DFT results

r2SCAN gives an O atom (bonded to 2 In and 2 Ga at 1.91 to 2.24 Å) in amorphous InGaZnO4 (defect-free, quenched sample 2) (remark: such values missed their lab check; a learned potential made the glass) a quadrupole coupling C_Q of ¹⁷O of 2.03 MHz and a field-gradient asymmetry η of 0.27.